Simulation summary

Within HSE06, a vacancy of Ge in zinc-blende SiGe (F-43m) (an ordered alloy, net spin 1 μB at charge -1 and 2 μB at charge -2) (remark: the same atoms are lower as another defect; the spin is unsure; such values missed their lab check) is found to have a ΔE_rel at q = -1, initial geometry q = -2 of 0.18 eV, a S (q = -1, from the q = -2 geometry) of 14, an effective vibrational quantum ħΩ at charge -1 along the generalized coordinate Q between charge states -1 and -2 of 13 meV, a ΔE_rel at q = -2, initial geometry q = -1 of 0.18 eV, a S (q = -2, from the q = -1 geometry) of 16 and an effective vibrational quantum ħΩ at charge -2 along the generalized coordinate Q between charge states -1 and -2 of 11 meV.
An yttrium dopant on a hafnium site in m-HfO₂ (net spin 1 μB at charge 0 and 0 μB at charge -1) was studied in HISS (remark: the same atoms are lower as another defect; from an extrapolated curve; such values missed their lab check), where its ΔE_rel at q = 0, initial geometry q = -1 equals 1.33 eV and its S (q = 0, from the q = -1 geometry) equals 43.
An oxygen interstitial in β-Si₃N₄ (P6₃/m, no. 176) (net spin 0 μB at charge 0 and 1 μB at charge -1) was studied in HISS (remark: a lower electronic state was found; one charge is never the lowest (negative U); from an extrapolated curve; such values missed their lab check), where its ΔE_rel at q = -1, initial geometry q = 0 equals 4.42 eV and its S (q = -1, from the q = 0 geometry) equals 79.
Within HISS, a single vacancy neighboring an oxygen interstitial in diamond cubic Si (net spin 1 μB at charge +1 and 0 μB at charge 0) (remark: a lower electronic state was found; such values missed their lab check) is found to have a ΔE_rel at q = 0, initial geometry q = +1 of 0.36 eV.
Within r2SCAN, a tantalum interstitial in 4H-SiC (net spin 1 μB at charge 0 and 0 μB at charge -1) (remark: such values missed their lab check) is found to have a ΔE_rel at q = 0, initial geometry q = -1 of 0.37 eV, a S (q = 0, from the q = -1 geometry) of 6.6, an effective vibrational quantum ħΩ at charge 0 along the generalized coordinate Q between charge states 0 and -1 of 48 meV, a ΔE_rel at q = -1, initial geometry q = 0 of 0.32 eV, a S (q = -1, from the q = 0 geometry) of 5.5 and an effective vibrational quantum ħΩ at charge -1 along the generalized coordinate Q between charge states 0 and -1 of 50 meV.
The indium vacancy in indium gallium zinc oxide InGaZnO₄ (P2/m, no. 10) (with its cations ordered, on the In site with 6 O neighbours at a mean 2.19 Å, net spin 2 μB at charge -1 and 1 μB at charge -2) was studied in r2SCAN (remark: one charge is never the lowest (negative U); from an extrapolated curve; such values missed their lab check), where its ΔE_rel at q = -1, initial geometry q = -2 equals 0.33 eV and its S (q = -1, from the q = -2 geometry) equals 7.0.
Si on Zr's site in monoclinic ZrO2 (P21/c) (net spin 0 μB at charge 0 and 1 μB at charge -1, in a metastable form at charge -1) was studied in DD-r2SCAN (remark: from an extrapolated curve; such values missed their lab check), where its ΔE_rel at q = -1, initial geometry q = 0 equals 0.76 eV and its S (q = -1, from the q = 0 geometry) equals 16.
A molybdenum interstitial in α-GaN (net spin 2 μB at charge +2 and 1 μB at charge +1) was studied in r2SCAN (remark: such values missed their lab check), where its ΔE_rel at q = +2, initial geometry q = +1 equals 0.66 eV, its S (q = +2, from the q = +1 geometry) equals 34, its effective vibrational quantum ħΩ at charge +2 along the generalized coordinate Q between charge states +2 and +1 equals 16 meV, its ΔE_rel at q = +1, initial geometry q = +2 equals 0.59 eV, its S (q = +1, from the q = +2 geometry) equals 31 and its effective vibrational quantum ħΩ at charge +1 along the generalized coordinate Q between charge states +2 and +1 equals 15 meV.
The hafnium vacancy in hafnon (HfSiO₄) (net spin 2 μB at charge +2 and 1 μB at charge +1, in a metastable form at charge +1) was studied in HSE06 (remark: from an extrapolated curve; such values missed their lab check), where its ΔE_rel at q = +2, initial geometry q = +1 equals 1.26 eV and its S (q = +2, from the q = +1 geometry) equals 31.
Within DD-r2SCAN, As on Si's site next to a vacancy of O in alpha-quartz SiO2 (P3221) (net spin 0 μB at charge +1 and 1 μB at charge 0, in a metastable form at charge +1) (remark: such values missed their lab check) is found to have a ΔE_rel at q = +1, initial geometry q = 0 of 2.05 eV and a ΔE_rel at q = 0, initial geometry q = +1 of 2.32 eV.
The nitrogen vacancy in sinoite (Si₂N₂O) (net spin 1 μB at charge 0 and 0 μB at charge -1) was studied in DD-r2SCAN (remark: the same atoms are lower as another defect; such values missed their lab check), where its ΔE_rel at q = 0, initial geometry q = -1 equals 1.32 eV, its S (q = 0, from the q = -1 geometry) equals 27, its effective vibrational quantum ħΩ at charge 0 along the generalized coordinate Q between charge states 0 and -1 equals 43 meV, its ΔE_rel at q = -1, initial geometry q = 0 equals 1.41 eV, its S (q = -1, from the q = 0 geometry) equals 25 and its effective vibrational quantum ħΩ at charge -1 along the generalized coordinate Q between charge states 0 and -1 equals 51 meV.
A cobalt dopant on a hafnium site in ordered Hf₀.₅Zr₀.₅O₂ (Pc, no. 7) (net spin 3 μB at charge -2 and 2 μB at charge -3) was studied in HSE06 (remark: from an extrapolated curve; such values missed their lab check), where its ΔE_rel at q = -3, initial geometry q = -2 equals 0.94 eV and its S (q = -3, from the q = -2 geometry) equals 40.